r2SCAN+rVV10 gives NH3 adsorbed on amorphous SiO2 with 4.1 Si-CH3 per nm² (coverage 0.69 per nm², intact) (remark: one small patch, and a learned potential made the glass) a length of the shortest N-H···O H-bond, measured from the adsorbate H atom to the acceptor of 2.17 angstrom and a largest change in N–H bond distance upon adsorption of 0.002 angstrom.